Formula & Space group & System & Functional & Remark & Overall ΔE per removed atom [eV] \\
\hline
GaF3(01-12) carrying one additional GaF3 formula unit & - & reaction Ga* + 3 F* + 2 HBr(g) → GaFBr2(g) + 2 HF(g) at the added Ga atom (originally bonded to 6 F), surface area of 2.01 nm² per cell & HSE06-D3(BJ)//r2SCAN+rVV10 & r2SCAN+rVV10 missed its lab check on which materials etch & 1.25 \\
α-AlF3(01-12) at its sixfold-coordinated site & - & reaction Al* + 3 F* + 3 SiI4(g) → Al vacancy + AlI3(g) + 3 SiFI3(g) at a top Al atom (originally bonded to 6 F), surface area of 1.92 nm² per cell & r2SCAN+rVV10 & this method missed its lab check on which materials etch & 5.00 \\
LaCl3 (bulk) & P63/m & etch reaction LaCl3(s) + 2 Hacnac(g) → LaCl(acnac)2(g) + 2 HCl(g) (acnac = 4-iminopent-2-en-2-olate) & HSE06-D3(BJ)//r2SCAN+rVV10 & only r2SCAN+rVV10 has a lab check's verdict & 3.56 \\
InF3(01-12) & - & reaction In* + 3 F* + 2 CF3COOH(g) → In vacancy + InF(CF3COO)2(g) + 2 HF(g) at a top In atom (originally bonded to 6 F), 1.17 nm² cell & HSE06-D3(BJ)//r2SCAN+rVV10 & r2SCAN+rVV10 missed its lab check on which materials etch & 3.95 \\
bulk ScF3 & Pm-3m & etch reaction ScF3(s) + 3 Hacnac(g) → Sc(acnac)3(g) + 3 HF(g) (acnac = 4-iminopent-2-en-2-olate) & RPBE//r2SCAN+rVV10 & only r2SCAN+rVV10 has a lab check's verdict & 3.05 \\
bulk LaF3 & P-3c1 & etch reaction LaF3(s) + Htfac(g) → LaF2(tfac)(g) + HF(g) (tfac = trifluoroacetylacetonate) & rev-vdW-DF2//r2SCAN+rVV10 & only r2SCAN+rVV10 has a lab check's verdict & 3.58 \\
a-HfOF2 & - & reaction Hf* + 4 F* + HCOOH(g) → Hf vacancy + HfF3(HCOO)(g) + HF(g) at a top Hf atom (originally bonded to 6 F), surface area of 1.39 nm² per cell & r2SCAN+rVV10 & this method missed its lab check on which materials etch; one site of one small amorphous model & 3.13 \\
CdF2 (bulk) & Fm-3m & etch reaction CdF2(s) + TMEDA(g) → CdF2(TMEDA)(g) (TMEDA = tetramethylethylenediamine) & r2SCAN+rVV10 & - & 1.64 \\